Task: estimate the AM05 result for MoCs<sub>2</sub>Br<sub>6</sub> [Fm-3m, No. 225].
Answer: density of states within about 0.2 eV of the Fermi level 0.668 states/eV per atom, spin polarisation near the Fermi level 100 % and largest spin moment on one atom 1.614 μB

Task: estimate the r²SCAN result for 21R-SiC (uniaxial [1-100] strain of +2.4%).
Answer: calculated smallest direct gap 3.283 eV
Experimentally, unstrained SiC (3C, F-43m) has a smallest direct gap of 6.0 eV (298 K).

Task: estimate the HSE12s result for Ca2GeAl [Cmcm].
Answer: volume 24.2 Å³/atom

Q: What does PBEsol give for AlPtLaSi<sub>2</sub> [I4mm, No. 107]?
A: The formation energy is -0.87 eV/atom.

Q: What does PBEsol give for VZnGe [P4/nmm, No. 129]?
A: The bulk modulus is 128 GPa.

Task: estimate the r²SCAN result for SnBe<sub>2</sub>GeAs<sub>4</sub> [I-4, No. 82] (+2% (001) biaxial strain).
Answer: energy relative to the unstrained cell 6.833 meV/atom and mean in-plane stress, positive in tension 2.530 GPa

Q: What does GAM give for Pt<sub>3</sub>ZrB [Pm-3m, No. 221]?
A: The density of states within about 0.2 eV of the Fermi level is 0.868 states/eV per atom.

Task: estimate the rSCAN result for Ga<sub>3</sub>ZnY<sub>4</sub> [P4/mmm, No. 123].
Answer: calculated band gap 0.00 eV

Task: estimate the rev-vdW-DF2 result for HfMgF<sub>6</sub> [C2/m, No. 12] (remark: doubtful).
Answer: hole mass (harmonic mean over directions) 3.571 m_e

Task: estimate the PBEsol result for Mg3Ga2O6 [R3m] (remark: doubtful).
Answer: hole mass (harmonic mean over directions) 2.571 m_e

Task: estimate the HSE06 result for AlNi<sub>5</sub> [Cmmm, No. 65] (remark: doubtful; without LO-TO splitting).
Answer: highest zone-center phonon frequency 315 cm-1

Q: What does optB88-vdW give for Ti<sub>5</sub>WN<sub>3</sub> [P3m1, No. 156] (lattice fixed to that of WMo<sub>5</sub>N<sub>3</sub>)?
A: The density of states within about 0.2 eV of the Fermi level is 0.940 states/eV per atom.